Simulation summary

## lone Ru adatom on the Sb-alloyed Cu(111) surface, with Sb in 25% of top-layer sites
DFT (PBEsol) results
remark: the same calculation in r2SCAN+rVV10 missed its lab check on metal adatoms; the adatom is metastable, as it's lower once it enters or rearranges the surface; the added element's arrangement is assumed
adsorption energy from the free atom (negative if bound): -4.381 eV

## single Zr adatom on uncoated TiN(100)
rev-vdW-DF2 results
remark: the same calculation in r2SCAN+rVV10 missed its lab check on metal adatoms; the program warned about an electronic state
adsorption energy from the free atom (negative if bound): -3.974 eV

## isolated ruthenium adatom on the (111) surface of iridium subjected to 3% tensile biaxial strain
RPBE results
remark: the same calculation in r2SCAN+rVV10 missed its lab check on metal adatoms; functionals disagree on its spin
adsorption energy from the free atom (negative if bound): -4.818 eV

## single Cu adatom on monolayer MoSe2
DFT (PBEsol) results
remark: the same calculation in r2SCAN+rVV10 missed its lab check on metal adatoms
adsorption energy from the free atom (negative if bound): -1.628 eV

## a single Cu adatom on W(110) with Au in a quarter of its top layer
DFT (PBEsol) results
remark: the same calculation in r2SCAN+rVV10 missed its lab check on metal adatoms; the added element's arrangement is assumed
adsorption energy from the free atom (negative if bound): -3.903 eV

## isolated cobalt adatom on the (0001) surface of ruthenium subjected to 3% tensile biaxial strain
DFT (PBEsol) results
remark: the same calculation in r2SCAN+rVV10 missed its lab check on metal adatoms
adsorption energy from the free atom (negative if bound): -4.975 eV

## single Cu adatom on 4H-SiC(0001), with one H on each top Si atom
r2SCAN+rVV10 results
remark: this method missed its lab check on metal adatoms
adsorption energy from the free atom (negative if bound): -0.744 eV

## single cobalt adatom on Co(0001) under a 1.5% biaxial compressive strain
r2SCAN+rVV10 results
remark: this method missed its lab check on metal adatoms
adsorption energy from the free atom (negative if bound): -3.956 eV

## single Ti adatom on uncoated TiC(100)
RPBE results
remark: the same calculation in r2SCAN+rVV10 missed its lab check on metal adatoms
adsorption energy from the free atom (negative if bound): -3.561 eV

## single Rh adatom on uncoated MgO(100)
DFT (PBEsol) results
remark: the same calculation in r2SCAN+rVV10 missed its lab check on metal adatoms
adsorption energy from the free atom (negative if bound): -1.972 eV

## single Ru adatom on Ag(1 ML, pseudomorphic)/Pt(111)
r2SCAN+rVV10 results
remark: this method missed its lab check on metal adatoms; the slab's magnetism may be an artefact; the added element's arrangement is assumed
adsorption energy from the free atom (negative if bound): -2.920 eV

## single Ag adatom on Si(100)-(2×1):H (1 H per Si dimer atom)
rev-vdW-DF2 results
remark: the same calculation in r2SCAN+rVV10 missed its lab check on metal adatoms; it lies within the top layers, so is no ordinary adatom
adsorption energy from the free atom (negative if bound): -1.000 eV

## lone Ru ad-atom on Pd(111)
RPBE results
remark: the same calculation in r2SCAN+rVV10 missed its lab check on metal adatoms; the slab's magnetism may be an artefact
adsorption energy from the free atom (negative if bound): -3.524 eV

## single F adatom on monolayer WSe2
HSE06+D3(BJ)//r2SCAN+rVV10 results
remark: not checked against measurements
adsorption energy from the free atom (negative if bound): -1.264 eV

## lone H ad-atom on Ti(0001)
DFT (PBEsol) results
remark: not checked against measurements; the program warned about an electronic state
adsorption energy from the free atom (negative if bound): -3.512 eV

## a single Au adatom on bare α-quartz SiO2(0001), closed by siloxane bridges
HSE06+D3(BJ)//r2SCAN+rVV10 results
remark: the same calculation in r2SCAN+rVV10 missed its lab check on metal adatoms
adsorption energy from the free atom (negative if bound): -0.259 eV

## lone Ir ad-atom on Rh(100)
RPBE results
remark: the same calculation in r2SCAN+rVV10 missed its lab check on metal adatoms; functionals disagree on its spin
adsorption energy from the free atom (negative if bound): -5.300 eV

## isolated Al adatom on clean, distorted cubic TaN(100)
RPBE results
remark: the same calculation in r2SCAN+rVV10 missed its lab check on metal adatoms; a soft, vacancy-free slab, unlike the real crystal
adsorption energy from the free atom (negative if bound): -2.616 eV

## a single Ge adatom on bare Ge(100), with buckled dimers (p(2×2))
r2SCAN+rVV10 results
remark: not checked against measurements
adsorption energy from the free atom (negative if bound): -3.444 eV

## a single C adatom on bare GaN(10-10)
r2SCAN+rVV10 results
remark: not checked against measurements; the adatom is metastable, as it's lower once it enters or rearranges the surface
adsorption energy from the free atom (negative if bound): -4.842 eV

## single Cu adatom on monolayer MoS2 under 1.5% of biaxial tension
rev-vdW-DF2 results
remark: the same calculation in r2SCAN+rVV10 missed its lab check on metal adatoms
adsorption energy from the free atom (negative if bound): -1.451 eV

## lone Cu ad-atom on Mo(100)
DFT (PBEsol) results
remark: the same calculation in r2SCAN+rVV10 missed its lab check on metal adatoms
adsorption energy from the free atom (negative if bound): -4.173 eV

## single Rh adatom on diamond(111), with one H on each top C atom
HSE06+D3(BJ)//r2SCAN+rVV10 results
remark: the same calculation in r2SCAN+rVV10 missed its lab check on metal adatoms; it has partly or wholly broken a bond of the surface
adsorption energy from the free atom (negative if bound): -1.192 eV

## lone O ad-atom on Al(111)
DFT (PBEsol) results
remark: not checked against measurements
adsorption energy from the free atom (negative if bound): -7.831 eV